DFT results

Ti3VO8 [Immm], (010)-oriented surface, film thickness 9.7 Å by HSE06 => E_vac − E_CBM 5.8 eV
AgNi2AsO6 [R3], lead substitutional on silver, substitution level 1/4 by AM05 (remark: doubtful: the moment doesn't fit the electron count, so bands are partly filled on this k-mesh) => net spin magnetisation per cell 8.72 Bohr magnetons, maximum atom-resolved spin moment 1.472 Bohr magnetons
YFeGe2 [R-3m] by LDA (remark: not the ground state) => mean density of states in a window of roughly ±0.4 eV centred on E_F 0.819 states/eV per atom, spin polarisation in the vicinity of the Fermi level -39.00 %, maximum atom-resolved spin moment 1.416 Bohr magnetons
SrSnO3 [C2221], neutral oxygen vacancy (site 3 of 4), 40-atom supercell, referenced to the pure elements by r2SCAN => formation enthalpy 4.2 eV